Calculated properties

Li₄NbFe₃O₁₂ (P2), neutral Fe-site vacancy (V_Fe) (site 3 of 3), 40-atom supercell by HSE12 (remark: not the ground state; doubtful) -> calculated widest gap in the density of states around EF 1.132 eV, calculated occupied-unoccupied gap 1.132 eV, net spin magnetization integrated over the cell 10 Bohr magnetons, highest spin moment of any atom 2.901 Bohr magnetons
CaZn₂GaAl (100) (I4̄m2), slab thickness = 10.1 Å by PBEsol -> surface energy 1.09 J m⁻²
IrCu₇ (Fm3̄m) by r2SCAN+SOC -> average DOS within approximately ±0.4 eV of the Fermi level 0.476 states/eV per atom
tellurium dioxide (TeO₂) (C2/c), Bi-for-Te substitution (Bi_Te), 1-in-8 replacement by rVV10 -> ΔE_sub 0.40 eV
LuMoO4Cl (P-1) by mTASK -> calculated band gap Eg 4.26 eV
Nb₄IrPd₃Si₄ (Pm), Al-for-Si substitution (Al_Si) (site 4 of 4), 1-in-8 replacement by HSE06 -> ΔE_sub 0.68 eV
HfCo₂ (Fd3̄m), neutral Co antisite on the Hf site (Co_Hf), in the hafnium-rich limit, using a cell of 24 atoms by r²SCAN (remark: doubtful: the cells may differ in a second way, such as a distortion that only some of them made, so their differences needn't come from the stated change) -> ΔEf -1.36 eV
Ge₇Si (P2₁/m), neutral Si antisite on the Ge site (Si_Ge) (site 5 of 7), in the germanium-rich limit, using a cell of 64 atoms by SOGGA11 (remark: doubtful: it includes the strain energy of another functional's geometry) -> ΔEf -0.09 eV
MgIr₂Sn₂ (Pmmn), neutral Mg-site vacancy (V_Mg), 30-atom supercell by r²SCAN -> mean outward displacement of first-shell atoms from the defect site -0.021 angstrom, maximum change in position of a host atom 0.104 angstrom
MgZnSe₂ (100) (Pmn2₁), slab thickness = 4.1 Å by vdW-DF-cx -> surface energy 0.53 J m⁻²
NbRuAu (Cmcm), neutral Au-site vacancy (V_Au), 36-atom supercell by r²SCAN -> average DOS within approximately ±0.4 eV of the Fermi level 0.510 states/eV per atom
Ba₂BiSbO₆ (R3̄) by r²SCAN -> excess enthalpy over a mechanical mixture of R3̄ BaBiO₃ and R3̄ BaSbO₃ -141.6 meV atom⁻¹
Sc₅AgSe₈ (F4̄3m) by r²SCAN -> average electron effective mass 0.65 m_0
Ba2Au4Sn3Sb (C222), In substituting for Au (site 1 of 3), 1 in 12 by r²SCAN (remark: doubtful) -> ΔE_sub 0.12 eV
AcLaS4, (010) film, about 8 Å thick (on the ordered crystal's own axes), with Y for the outermost Ac by HSE06 -> calculated lowest direct band-gap energy E_dir 2.315 eV
SrHf3As4 (P63/mmc), Ti substituting for Hf (site 2 of 2), 1 in 18 by HSE06 -> average DOS within approximately ±0.4 eV of the Fermi level 0.293 states/eV per atom
RuCuAl₄ (101) (P4/mmm), slab thickness = 10.0 Å by r²SCAN -> WF 4.33 eV
TaSnS₂Se₂ (P3̄m1), neutral Sn antisite on the Ta site (Sn_Ta), 24-atom simulation cell, with respect to the elemental phases by rev-vdW-DF2 -> ΔEf 1.99 eV
NiAlNO (P4/nmm) by PBEsol -> min. optical phonon freq. at Γ (imag. as negative) 92.09 cm⁻¹
CaFe₂Si₂ (101) (I4/mmm), slab thickness = 7.2 Å by HSE12s -> average DOS within approximately ±0.2 eV of the Fermi level 0.325 states/eV per atom, spin polarisation of the electronic states near the Fermi level 61.32 %, highest spin moment of any atom 3.021 Bohr magnetons
YFeGe (100) (I4/mmm), slab thickness = 4.0 Å by PBEsol+SOC -> average DOS within approximately ±0.2 eV of the Fermi level 1.130 states/eV per atom, highest spin moment of any atom 2.045 Bohr magnetons, max. abs. orbital moment on a single atom 0.064 Bohr magnetons
VPd3 (Pm-3m), Rh substituting for V, 1 in 8 by r²SCAN -> average DOS within approximately ±0.4 eV of the Fermi level 0.969 states/eV per atom, spin polarisation of the electronic states near the Fermi level 35.34 %, highest spin moment of any atom 1.899 Bohr magnetons
Bi₂SO₆ (001) (C2/c), slab thickness = 3.9 Å by HSE06 -> nearest-neighbor distance averaged over all atoms 1.732 angstrom, slab thickness d between the centres of the outermost atoms 2.206 angstrom, closest atom–atom distance 1.454 angstrom
Ag₂CuVTe₄ (P4̄2m), Cd-for-Cu substitution (Cd_Cu), 1-in-4 replacement by rMS-RPBEl (remark: doubtful: it includes the strain energy of another functional's geometry) -> ΔE_sub 0.13 eV
Ru₂BiO₆ (112̄0) (P3̄1m), slab thickness = 7.8 Å by r²SCAN -> average DOS within approximately ±0.2 eV of the Fermi level 0.751 states/eV per atom
RuNi₅ (Amm2) by PBEsol -> average DOS within approximately ±0.4 eV of the Fermi level 1.621 states/eV per atom, spin polarisation of the electronic states near the Fermi level -34.28 %, highest spin moment of any atom 0.749 Bohr magnetons
Na₂Be₅Zn₃P₆ (Cm) by PBEsol -> excess enthalpy over a mechanical mixture of R3̄m NaBe₄P₃ and R3̄m NaZn₄P₃ 55.95 meV atom⁻¹
Sn₂Ge₃C (112̄0) (P3m1), slab thickness = 5.9 Å by r²SCAN -> nearest-neighbor distance averaged over all atoms 2.263 angstrom, slab thickness d between the centres of the outermost atoms 5.235 angstrom, closest atom–atom distance 1.476 angstrom
Ta2AlC MAX phase (P63/mmc), (11-20) surface, 4.6 Å film by r²SCAN -> WF 3.86 eV
In₂PAs (010) (Cm), slab thickness = 4.2 Å by r2SCAN+D3(BJ)-ATM -> calculated band gap Eg 1.98 eV
ZrAuAl₂ (100) (Cmcm), slab thickness = 10.2 Å by r²SCAN -> WF 4.41 eV
SrCaAg (C2/m) by HISS -> average DOS within approximately ±0.2 eV of the Fermi level 0.599 states/eV per atom